Computed values

Ag2NaSbCl6 (R3) | r²SCAN+rVV10 | ab-plane effective electron mass 0.89 m_0 | me* along c 12 m_0
UCdBa2S5 (Cmc21) | r²SCAN+rVV10 | volume 26.7 Å3/atom
CuBaAsS4 (I-4) | r²SCAN + spin-orbit coupling | valence-band spin-splitting energy 0.00 meV | conduction-band spin splitting 0.00 meV
CdPmCsSe3 (Cmcm) | r²SCAN+rVV10 | EFG Vzz (Cs) 4.05 ×10²¹ V/m² | (Vxx − Vyy)/Vzz at the Cs site 0.20 | size of the Cs NMR quadrupolar coupling CQ 0.336 MHz | highest NQR transition frequency for Cs 0.072 MHz | EFG Vzz (Cd) -7.26 ×10²¹ V/m² | (Vxx − Vyy)/Vzz at the Cd site 0.06
Sn2PdIr (Pmc21) | r2SCAN meta-GGA | mean Bader charge on iridium atoms -0.94 e | mean Bader charge on palladium atoms -0.58 e | mean Bader charge on tin atoms 0.76 e
CuKCs4Sb2 (R-3m) | r²SCAN+rVV10 | Cu–Sb nearest-neighbor distance 2.48 Å | Cs–Cu nearest-neighbor distance 3.74 Å | Cs–Sb nearest-neighbor distance 3.77 Å | Cs–K nearest-neighbor distance 3.93 Å
PbK2O2 (P-1) | r2SCAN meta-GGA | elastic stiffness constant C11 57.9 GPa | elastic stiffness constant C12 14.7 GPa | elastic stiffness constant C13 18.2 GPa | elastic stiffness constant C22 36.3 GPa | elastic stiffness constant C23 14.6 GPa | elastic stiffness constant C33 34.6 GPa
Ba3Ga4Al2 (C2/m) | r2SCAN meta-GGA | calculated band-gap energy 0.00 eV
CaMnTi8(PO4)12 (R-3) | r²SCAN+U | number of electrons in occupied 3d states per Mn atom 5.1 | barycentre of the filled part of the Mn 3d band referenced to the valence band edge Ev -1.87 eV | number of electrons in occupied 3d states per Ti atom 1.9 | barycentre of the filled part of the Ti 3d band referenced to the valence band edge Ev -4.13 eV | number of electrons in occupied 3p states per P atom 1.0 | barycentre of the filled part of the P 3p band referenced to the valence band edge Ev -5.41 eV
Ir2Nb2Mg (P4/mbm) | r2SCAN meta-GGA | absorptive part of the interband relative permittivity at 3 eV 18 | absorptive part of the interband relative permittivity at 5 eV 15
RuPd4Pt5 (P4/mmm) | r2SCAN meta-GGA | 4d-projected local density of states at the Fermi level per eV per ruthenium atom 1.70 | 4d-projected local density of states at the Fermi level per eV per palladium atom 1.36 | 5d-projected local density of states at the Fermi level per eV per platinum atom 1.37
AuLaS2 (Pnnm) | r²SCAN+rVV10 | me*[010] 0.30 m_0 | me* along c 0.49 m_0 | me*[100] 0.54 m_0
KAgTe (P63/mmc) | r²SCAN+rVV10 | valence-band separation Ev1 − Ev2 0.00 eV
Fe4ZrP2 (P42/mnm) | r2SCAN meta-GGA | optical dielectric constant (real part, 633 nm) 2.0 | optical dielectric constant (imaginary part, 633 nm) 18
Ca2LaAu2 (P4/mbm) | r2SCAN meta-GGA | 3d-projected local density of states at the Fermi level per eV per calcium atom 0.40 | 5d-projected local density of states at the Fermi level per eV per lanthanum atom 1.45 | 4f-projected local density of states at the Fermi level per eV per lanthanum atom 0.11 | 5d-projected local density of states at the Fermi level per eV per gold atom 0.046
Ga2InY (P4/mmm) | r2SCAN meta-GGA | number of electrons in occupied 4d states per Y atom 2.4 | DOS-weighted average of E − EF over occupied Y 4d states -2.49 eV | number of electrons in occupied 5s states per In atom 1.0 | DOS-weighted average of E − EF over occupied In 5s states -5.67 eV | number of electrons in occupied 5p states per In atom 1.9 | DOS-weighted average of E − EF over occupied In 5p states -3.51 eV